Relaxed structures from a DFT study of the aqueous equilibrium [Ce(C2H6O7P2)(H2O)6]⁺ ⇌ [Ce(C2H5O7P2)(H2O)6] + H⁺; ligand, in any protonation state: 1-hydroxyethane-1,1-diphosphonate

They can include metastable forms and fragments. Learned potentials proposed many of the starting structures.

A dissolved species with 12 outer waters (2 C, 1 Ce, 42 H, 25 O and 2 P atoms, charge +1, doublet), relaxed in B3LYP-D4 in a continuum of water:
72
pbc="F F F"
Ce -0.39 0.146 -0.843
O -1.896 0.318 1.046
P -1.627 0.687 2.492
O -0.911 2.001 2.709
O -3.002 0.744 3.286
C -0.671 -0.689 3.262
C -0.509 -0.486 4.771
O -1.432 -1.885 2.999
P 0.976 -0.892 2.411
O 0.973 -0.161 1.087
O 1.189 -2.384 2.344
O 2.076 -0.22 3.336
H -0.022 0.472 4.994
H 0.1 -1.295 5.201
H -1.498 -0.499 5.251
O -0.035 -1.16 -3.082
O -0.358 1.76 -2.91
O 2.113 0.511 -1.464
O -2.742 -0.622 -1.679
O -0.3 2.602 0.05
O -0.005 -2.509 -0.414
H -0.55 2.544 1
H 0.759 -2.758 -0.96
H 0.872 -1.507 -3.294
H -2.653 -1.566 -1.956
H 0.231 2.552 -2.778
H 2.661 -0.287 -1.254
H -0.798 -2.616 2.882
H 0.286 -2.67 0.506
H -3.591 -0.059 3.095
H -2.947 -0.075 -2.477
H 2.103 0.783 3.19
H -0.634 -1.919 -3.147
H 2.308 0.715 -2.406
H 0.067 1.236 -3.608
H 0.632 2.892 0.063
O -3.038 1.286 -3.597
H -2.123 1.608 -3.442
H -3.068 1.055 -4.537
O -4.27 -1.468 2.673
H -4.475 -1.339 1.712
H -3.425 -1.957 2.693
O -2.027 4.164 3.964
H -1.627 3.386 3.505
H -1.459 4.909 3.719
O 2.5 2.778 -0.014
H 3.402 3.132 -0.009
H 2.536 1.906 -0.484
O 2.789 0.876 -4.133
H 3.637 1.315 -4.308
H 2.165 1.274 -4.761
O 1.316 3.842 -2.456
H 1.823 3.584 -1.657
H 1.98 3.934 -3.156
O 2.5 -1.907 -3.687
H 2.927 -1.969 -2.802
H 2.72 -1 -3.986
O -2.29 -3.302 -1.819
H -1.476 -3.191 -1.278
H -2.02 -3.833 -2.583
O 3.601 -1.74 -1.132
H 3.419 -2.404 -0.412
H 4.559 -1.598 -1.121
O 1.847 2.352 2.817
H 2.104 2.487 1.88
H 0.862 2.31 2.796
O 3.125 -3.507 0.837
H 2.756 -4.342 0.512
H 2.417 -3.116 1.412
O -4.882 -0.908 0.07
H -4.121 -0.777 -0.545
H -5.458 -1.546 -0.376

A dissolved species with 12 outer waters (2 C, 1 Ce, 42 H, 25 O and 2 P atoms, charge +1, doublet), relaxed in B3LYP-D4 in a continuum of water:
72
pbc="F F F"
Ce -0.112 0.452 -0.917
O -1.661 0.004 0.975
P -1.459 0.311 2.453
O -1.086 1.738 2.759
O -2.763 -0.031 3.272
C -0.137 -0.827 3.064
C -0.121 -0.895 4.593
O -0.425 -2.133 2.504
P 1.543 -0.384 2.402
O 1.405 0.244 1.019
O 2.34 -1.657 2.477
O 2.185 0.677 3.384
H -0.008 0.107 5.03
H 0.713 -1.523 4.941
H -1.063 -1.331 4.953
O 0.964 -0.765 -2.957
O -0.701 1.914 -3.046
O 1.999 1.92 -1.497
O -2.277 -0.386 -2.017
O -0.741 2.732 0.189
O -0.145 -2.078 -0.422
H -0.975 2.516 1.123
H 0.706 -2.486 -0.708
H 1.498 -1.51 -2.592
H -2.761 -1.009 -1.433
H -1.206 2.711 -2.74
H 2.817 1.493 -1.146
H 0.377 -2.675 2.633
H -0.231 -2.208 0.543
H -3.324 -0.85 3.016
H -2.036 -0.896 -2.824
H 1.899 1.643 3.222
H 0.238 -1.171 -3.49
H 2.098 1.938 -2.478
H 0.112 2.23 -3.478
H 0.072 3.29 0.252
O 3.899 0.606 -0.079
H 4.467 1.181 0.456
H 3.063 0.502 0.438
O 3.987 -2.179 0.351
H 3.404 -2.071 1.144
H 4.197 -1.251 0.116
O 1.277 3.064 2.983
H 0.364 2.694 2.909
H 1.495 3.382 2.082
O -2.192 3.833 -1.858
H -1.96 4.767 -1.967
H -1.781 3.56 -1.004
O 1.873 1.529 -4.184
H 2.635 1.518 -4.782
H 1.688 0.592 -3.942
O -1.758 0.9 -5.419
H -1.472 1.321 -4.574
H -2.7 1.11 -5.5
O 1.702 3.926 0.317
H 1.861 4.834 0.017
H 1.944 3.333 -0.435
O -1.274 -1.517 -4.32
H -1.496 -0.736 -4.89
H -1.515 -2.312 -4.819
O 2.222 -2.8 -1.57
H 2.925 -2.615 -0.885
H 2.408 -3.682 -1.923
O -3.306 -1.929 0.07
H -2.668 -1.287 0.476
H -2.799 -2.75 -0.029
O -4.227 -2.071 2.694
H -3.667 -2.797 3.064
H -4.087 -2.129 1.721
O -2.346 -3.774 3.701
H -1.636 -3.218 3.305
H -2.258 -4.639 3.274
